{"compound": "Y2Fe3Ru", "space_group": "P63/mmc", "method": "DFT-r2SCAN", "yttrium site moment [Bohr magnetons]": -0.40, "iron site moment [Bohr magnetons]": 2.78, "ruthenium site moment [Bohr magnetons]": 0.63}
{"compound": "Co3Ni4Ir2 intermetallic", "space_group": "#12", "method": "DFT-r2SCAN", "iridium site moment [Bohr magnetons]": 0.88}
{"compound": "Ti9Cr4Ni intermetallic", "space_group": "#194", "method": "DFT-r2SCAN", "nickel site moment [Bohr magnetons]": 0.09}
{"compound": "Cs2IrTe3O12", "space_group": "#12", "method": "DFT-r2SCAN", "iridium site moment [Bohr magnetons]": 0.46}
{"compound": "U2Os2Zn intermetallic", "space_group": "#71", "method": "DFT-r2SCAN", "uranium site moment [Bohr magnetons]": 1.34, "osmium site moment [Bohr magnetons]": -0.30}
{"compound": "copper nickel sulfide (CuNi4S8)", "space_group": "#216", "method": "DFT-r2SCAN", "nickel site moment [Bohr magnetons]": 0.14}
{"compound": "actinium neptunium hafnium oxide (AcNpHfO6)", "space_group": "#163", "method": "r2SCAN+U", "neptunium site moment [Bohr magnetons]": 1.83, "oxygen site moment [Bohr magnetons]": -0.03}
{"compound": "Pb4Cu(SO4)2(OH)6", "space_group": "P-1", "method": "DFT-r2SCAN", "copper site moment [Bohr magnetons]": 0.70}
{"compound": "Sr2NiIr3Si4", "space_group": "P-4m2", "method": "DFT-r2SCAN", "nickel site moment [Bohr magnetons]": 0.26}
{"compound": "sodium lithium chromium nitride (NaLiCr2N4)", "space_group": "#82", "method": "DFT-r2SCAN", "nitrogen site moment [Bohr magnetons]": -0.13}
{"compound": "calcium silver cobalt fluoride (Ca2AgCoF8)", "space_group": "#65", "method": "r2SCAN+U", "silver site moment [Bohr magnetons]": 0.32, "cobalt site moment [Bohr magnetons]": 2.94}
{"compound": "CeFeF6", "space_group": "Fm-3m", "method": "r2SCAN+U", "cerium site moment [Bohr magnetons]": 0.96, "iron site moment [Bohr magnetons]": 4.12, "fluorine site moment [Bohr magnetons]": 0.08}
{"compound": "titanium iron germanide (TiFe6Ge)", "space_group": "#123", "method": "DFT-r2SCAN", "titanium site moment [Bohr magnetons]": -0.96, "germanium site moment [Bohr magnetons]": -0.07}
{"compound": "strontium calcium cobalt oxide (Sr3CaCoO6)", "space_group": "#167", "method": "r2SCAN+U", "cobalt site moment [Bohr magnetons]": 1.13, "oxygen site moment [Bohr magnetons]": -0.03}
{"compound": "cesium nickel iron fluoride (CsNiFeF6)", "space_group": "#74", "method": "r2SCAN+U", "nickel site moment [Bohr magnetons]": -1.73, "iron site moment [Bohr magnetons]": 4.07}
{"compound": "C14H28CoN2O12", "space_group": "#2", "method": "r2SCAN+U+rVV10", "cobalt site moment [Bohr magnetons]": 2.62}
{"compound": "thallium chromium protactinium oxide (TlCr2PaO8)", "space_group": "#12", "method": "DFT-r2SCAN", "chromium site moment [Bohr magnetons]": 0.70, "protactinium site moment [Bohr magnetons]": 0.08}
{"compound": "mitscherlichite (K2CuCl4·2H2O)", "method": "DFT-r2SCAN", "copper site moment [Bohr magnetons]": 0.67}
{"compound": "hexagonal MnNiGa", "space_group": "P63/mmc", "method": "DFT-r2SCAN", "manganese site moment [Bohr magnetons]": 3.75, "nickel site moment [Bohr magnetons]": 0.36, "gallium site moment [Bohr magnetons]": -0.07}
{"compound": "Ca8ZnIn2 intermetallic", "space_group": "#12", "method": "DFT-r2SCAN", "zinc site moment [Bohr magnetons]": 0.14, "indium site moment [Bohr magnetons]": 0.03}
{"compound": "Ni5Zn intermetallic", "space_group": "#59", "method": "DFT-r2SCAN", "zinc site moment [Bohr magnetons]": -0.03}
{"compound": "lanthanum silver copper fluoride (LaAg2CuF8)", "space_group": "#2", "method": "r2SCAN+U", "silver site moment [Bohr magnetons]": -0.32, "copper site moment [Bohr magnetons]": 0.77}
{"compound": "francium neptunium fluoride (FrNp2F8)", "space_group": "#12", "method": "DFT-r2SCAN", "neptunium site moment [Bohr magnetons]": 3.08}
{"compound": "yttrium rhenium oxide (Y5Re2O12)", "space_group": "#12", "method": "DFT-r2SCAN", "rhenium site moment [Bohr magnetons]": 0.23}